At the r²SCAN with HSE06 band edges level, BaBiBS4 in C2/m shows an n-type pinning energy below the conduction band minimum of 0.82 eV.

According to HSE06, vanadium (V, which isn't a vacancy) on Si's site next to a vacancy of C in 4H-SiC in P63mc has a binding energy (Fermi energy at the valence band edge, positive if bound) of -0.42 eV, a binding energy (Fermi energy at mid-gap, positive if bound) of 2.01 eV, a binding energy (Fermi energy at the conduction band edge, positive if bound) of 2.34 eV and a binding energy (neutral pair from neutral constituents, positive if bound) of 2.28 eV.

According to r²SCAN+rVV10, the (101) facet of tetragonal ordered AlSb0.5As0.5 in No. 122 (terminated by half a plane of Al over As) has an outward displacement of the outermost Al atoms relative to the slab centre of -0.74 Å.

At the HSE06 level, the (110) surface of MgAu2F8 in C2/m (ending in F over AuF, from the bulk band edges) shows an ionization potential (IP) of 10.58 eV.

At the r²SCAN+rVV10 with HSE06 band edges level, a chlorine antisite on the sulfur site in monoclinic InSb2S4Cl in No. 12 (atomic position 4i: 0.29, 0, 0.65) (remark: further charges may be stable) shows a (+/-) CTL above the VBM of 2.15 eV and a (+/-) CTL below the CBM of 0.05 eV.

According to r²SCAN, the (001) facet of orthorhombic La3Cu in No. 63 (terminated by La over LaCu) has a scalar surface stress ½ Tr f (positive if tensile) of -0.3 N/m.

At the r²SCAN with HSE06 band edges level, Cl on O's site in La3SbO3 in C2/m (site 4i at 0.06 0 0.2) shows a number of unpaired electrons in the +1 charge state of 0.00, a number of unpaired electrons in the 0 charge state of 1 and a number of unpaired electrons in the -1 charge state of 0.00.

According to HSE06, the (001) facet of monoclinic BiN2F3 in No. 11 (terminated by N over N, from the bulk band edges) has an ionization potential (IP) of 8.49 eV.